Calculated properties

When Cu₂CdSiSe₃S [No. 8] is calculated with DFT (r2SCAN), the dominant Raman mode frequency is 263 cm⁻¹, the area percentage of the strongest Raman peak is 35, the absolute Raman scattering efficiency of the strongest line is 4500 ×10⁻⁹ per cm per sr, the total Raman efficiency S_tot is 13000 ×10⁻⁹ per cm per sr and the mean ε_∞ is 7.99. We ran DFT (r2SCAN) on Ca(OH)Cl [No. 186] and found that its dominant Raman mode frequency is 3746 cm⁻¹, its area percentage of the strongest Raman peak is 38, its absolute Raman scattering efficiency of the strongest line is 55 ×10⁻⁹ per cm per sr, its total Raman efficiency S_tot is 150 ×10⁻⁹ per cm per sr and its mean ε_∞ is 2.77. We ran DFT (r2SCAN) on Heusler Cu2TiIn [Fm-3m] and found that its dominant Raman mode frequency is 138 cm⁻¹. We ran DFT (r2SCAN) on ZrTiO4 [P21212] and found that its dominant Raman mode frequency is 489 cm⁻¹, its area percentage of the strongest Raman peak is 13, its absolute Raman scattering efficiency of the strongest line is 370 ×10⁻⁹ per cm per sr, its total Raman efficiency S_tot is 2800 ×10⁻⁹ per cm per sr and its mean ε_∞ is 5.65. We ran DFT (r2SCAN) on FeZrTe [F-43m] and found that its dominant Raman mode frequency is 237 cm⁻¹, its area percentage of the strongest Raman peak is 77, its absolute Raman scattering efficiency of the strongest line is 8600 ×10⁻⁹ per cm per sr, its total Raman efficiency S_tot is 11000 ×10⁻⁹ per cm per sr and its mean ε_∞ is 18.62. When smirnite (Bi₂O₂(TeO₃)) is calculated with r²SCAN+rVV10 and r²SCAN, the dominant Raman mode frequency is 766 cm⁻¹, the area percentage of the strongest Raman peak is 25, the absolute Raman scattering efficiency of the strongest line is 850 ×10⁻⁹ per cm per sr, the total Raman efficiency S_tot is 3400 ×10⁻⁹ per cm per sr and the mean ε_∞ is 5.15. We ran DFT (r2SCAN) on Cu₂BeSiSe₄ [No. 121] and found that its dominant Raman mode frequency is 213 cm⁻¹, its area percentage of the strongest Raman peak is 43, its absolute Raman scattering efficiency of the strongest line is 5600 ×10⁻⁹ per cm per sr, its total Raman efficiency S_tot is 13000 ×10⁻⁹ per cm per sr and its mean ε_∞ is 7.90. When β-Ca2SiO4 [P21/c] is calculated with DFT (r2SCAN), the dominant Raman mode frequency is 855 cm⁻¹, the area percentage of the strongest Raman peak is 18, the absolute Raman scattering efficiency of the strongest line is 20 ×10⁻⁹ per cm per sr, the total Raman efficiency S_tot is 110 ×10⁻⁹ per cm per sr and the mean ε_∞ is 3.10. We ran DFT (r2SCAN) on ZnInAlO4 [Cmcm] and found that its dominant Raman mode frequency is 549 cm⁻¹, its area percentage of the strongest Raman peak is 25, its absolute Raman scattering efficiency of the strongest line is 6.2 ×10⁻⁹ per cm per sr, its total Raman efficiency S_tot is 25 ×10⁻⁹ per cm per sr and its mean ε_∞ is 3.68. When B₄C [No. 8] is calculated with DFT (r2SCAN), the dominant Raman mode frequency is 1035 cm⁻¹, the area percentage of the strongest Raman peak is 25, the absolute Raman scattering efficiency of the strongest line is 570 ×10⁻⁹ per cm per sr, the total Raman efficiency S_tot is 2300 ×10⁻⁹ per cm per sr and the mean ε_∞ is 6.77. When Ga5As3S3 [Pmm2] is calculated with DFT (r2SCAN), the dominant Raman mode frequency is 120 cm⁻¹, the area percentage of the strongest Raman peak is 41, the absolute Raman scattering efficiency of the strongest line is 2000 ×10⁻⁹ per cm per sr, the total Raman efficiency S_tot is 4700 ×10⁻⁹ per cm per sr and the mean ε_∞ is 7.90. When Ru₂CrGe [No. 225] is calculated with DFT (r2SCAN), the dominant Raman mode frequency is 243 cm⁻¹. We ran r²SCAN+rVV10 and r²SCAN on ordered Cd₀.₂Zn₀.₈Te [No. 156] and found that its dominant Raman mode frequency is 135 cm⁻¹, its area percentage of the strongest Raman peak is 14, its absolute Raman scattering efficiency of the strongest line is 39 ×10⁻⁹ per cm per sr, its total Raman efficiency S_tot is 280 ×10⁻⁹ per cm per sr and its mean ε_∞ is 7.62. When BaLaON [Pca21] is calculated with DFT (r2SCAN), the dominant Raman mode frequency is 292 cm⁻¹, the area percentage of the strongest Raman peak is 20, the absolute Raman scattering efficiency of the strongest line is 580 ×10⁻⁹ per cm per sr, the total Raman efficiency S_tot is 3000 ×10⁻⁹ per cm per sr and the mean ε_∞ is 4.94. When Sr₂MgAs₂ [No. 36] is calculated with r²SCAN+rVV10 and r²SCAN, the dominant Raman mode frequency is 142 cm⁻¹, the area percentage of the strongest Raman peak is 19, the absolute Raman scattering efficiency of the strongest line is 300 ×10⁻⁹ per cm per sr, the total Raman efficiency S_tot is 1600 ×10⁻⁹ per cm per sr and the mean ε_∞ is 7.43. When InSbSe3 [Cmc21] is calculated with r²SCAN+rVV10 and r²SCAN, the dominant Raman mode frequency is 105 cm⁻¹, the area percentage of the strongest Raman peak is 18, the absolute Raman scattering efficiency of the strongest line is 16000 ×10⁻⁹ per cm per sr, the total Raman efficiency S_tot is 90000 ×10⁻⁹ per cm per sr and the mean ε_∞ is 11.84. We ran DFT (r2SCAN) on Ca₂SnO₄ [No. 55] and found that its dominant Raman mode frequency is 599 cm⁻¹, its area percentage of the strongest Raman peak is 62, its absolute Raman scattering efficiency of the strongest line is 150 ×10⁻⁹ per cm per sr, its total Raman efficiency S_tot is 240 ×10⁻⁹ per cm per sr and its mean ε_∞ is 3.66. We ran DFT (r2SCAN) on PbB5O7F3 [Cmc21] and found that its dominant Raman mode frequency is 152 cm⁻¹, its area percentage of the strongest Raman peak is 15, its absolute Raman scattering efficiency of the strongest line is 16 ×10⁻⁹ per cm per sr, its total Raman efficiency S_tot is 100 ×10⁻⁹ per cm per sr and its mean ε_∞ is 2.64. We ran r²SCAN+rVV10 and r²SCAN on Ba₅Sb₄ [No. 64] and found that its dominant Raman mode frequency is 158 cm⁻¹, its area percentage of the strongest Raman peak is 25, its absolute Raman scattering efficiency of the strongest line is 18000 ×10⁻⁹ per cm per sr, its total Raman efficiency S_tot is 71000 ×10⁻⁹ per cm per sr and its mean ε_∞ is 9.68. We ran DFT (r2SCAN) on HgBeS₂ [No. 33] and found that its dominant Raman mode frequency is 293 cm⁻¹, its area percentage of the strongest Raman peak is 54, its absolute Raman scattering efficiency of the strongest line is 1800 ×10⁻⁹ per cm per sr, its total Raman efficiency S_tot is 3400 ×10⁻⁹ per cm per sr and its mean ε_∞ is 6.55.